Within r2SCAN+rVV10+SOC, tantalum tetrafluoride (I4/mmm, #139) is found to have a DOS within ~0.2 eV of E<sub>F</sub> of 0.388 states/eV per atom.